DFT results

YGaAl2O6 (Pm, #6) by RPBE → electron effective mass m* 0.42 m₀
Sn2PtS5Se (P3m1) by r2SCAN+rVV10 → electron effective mass m* 0.38 m₀
cubic CaTiO3 (Pm-3m) by PBEsol → electron effective mass m* 0.53 m₀
YScInAlO6 (R3), +3% uniaxial strain along [1-100], other dimensions held by PBE → electron effective mass m* 0.44 m₀
Na3CaBiSe4 (P-43m, #215) by PBEsol → electron effective mass m* 0.59 m₀
HfZrSiGeTe8, freestanding sheet, uniaxially strained by -1% along a shortest lattice vector by optB88-vdW → electron effective mass m* 0.49 m₀
Rb6GaAlO6 (Cm) by PBE → electron effective mass m* 0.37 m₀
MgCdZnO3 (P21, #4), (001)-plane biaxial strain: +3%, cell clamped out of plane by vdW-DF-C09 → electron effective mass m* 0.19 m₀
YIn2AlO6 (R3, #146) by r²SCAN → electron effective mass m* 0.33 m₀
GeSi3O8 (P2/m, #10), same cell size and shape as SnSi3O8 by PW91 → electron effective mass m* 0.35 m₀
WMo3O12 (Pm, #6), [100]–[001] shear strain: +3.6% by rev-vdW-DF2 → electron effective mass m* 0.88 m₀
Sn2SSe3, sheet by rev-vdW-DF2 (remark: doubtful) → electron effective mass m* 0.33 m₀